Simulation summary

Formula & Symmetry & Theory & Formation energy from the elements [eV/atom] \\
\hline
cubic Sr₂HgSn & Fm3̄m & DFT (r2SCAN) & -0.74 \\